First-principles data

Compound & Symmetry & Case & Functional & Remark & Result \\
\hline
rhombohedral lanthanum oxyfluoride & - & vanadium substituting for lanthanum & r2SCAN with HSE06 band edges & - & transition level ε(+2/+1) measured from the VBM 2.89 eV; transition level ε(+2/+1) measured down from the CBM 2.96 eV; transition level ε(+1/0) measured from the VBM 3.40 eV; transition level ε(+1/0) measured down from the CBM 2.45 eV \\
TlV$_4$O$_{10}$ & P-1 & - & r2SCAN+U & - & E_above_hull 6 meV atom⁻¹; formation energy with SOC -2.221 eV per atom \\
Mn$_3$VSe$_4$ & Cmm2 & - & r2SCAN+rVV10 & - & V-site V$_{zz}$ 2.64 ×10²¹ V/m²; V quadrupolar asymmetry parameter η$_Q$ 0.94; magnitude of the V quadrupole coupling constant 3.32 MHz; highest-frequency V NQR line 0.643 MHz \\
SrZr(PO4)2 & P-1 & Zr on Sr's site & HSE06 & further charges may be stable & transition level ε(+1/0) measured down from the CBM 0.77 eV \\